Simulation summary

Within r2SCAN+rVV10, tetragonal TiH₂(101) on orthorhombic Ag₂O₃(010) (remark: this method failed a lab check: work of separation) is found to have a work of separation of 8.81 J/m².
Within HSE06 + SOC, the AlSb₀.₈₁₂₅As₀.₁₈₇₅–In₀.₅Al₀.₅As₀.₃₁₂₅Sb₀.₆₈₇₅ heterointerface, pseudomorphic on In₀.₃₁₂₅Ga₀.₆₈₇₅Sb(001) is found to have an electron barrier from the first layer into the second of -0.270 eV, a hole barrier from the first layer into the second of -0.104 eV, a theoretical first layer's gap of 1.23 eV and a theoretical second layer's gap of 0.856 eV.